DFT results

Within DFT (LDA), Ge5HfN8 in No. 82 (remark: doubtful) is found to have an E_form of -0.53 eV/atom.